Calculated properties

4H-SiC (P63mc), Sc on Si's site, 4H polytype, quasi-cubic (k) Si site, charge -1, no free-carrier scattering, 1e20 defects/cm³, averaged over directions by HSE06 (partly with r2SCAN force constants) + T-matrix and Boltzmann transport (remark: the same calculation in r2SCAN missed its lab check on dopants that give free carriers; from a small supercell, whose images affect the defect strongly) => κ_lat at 300 K with the defects modeled as pure mass disorder 370 W/mK